* lanthanum dititanate pyrochlore(331): DFT-r2SCAN surface energy 1.00 J/m2